First-principles data

Formula  System  Theory  Remark  ⁷⁵As isotropic hyperfine coupling constant a_iso [MHz]  ⁷⁵As anisotropic hyperfine constant b (A∥ = a + 2b) [MHz]
GaAs  Ga–Ga defect pair (GaAs–GaAs), charge 0, spin 1, about Cs symmetry, nucleus: As with 4 Ga at 2.45 to 2.47 Å, 3.91 Å from the atom with the most spin  PBEsol on HSE06 geometries  the ground state is unsure; not a gapped ground state in this method; the isotropic part lacks core polarization; in a test radical the isotropic part was over 25% off the all-electron value  31.8  -9.72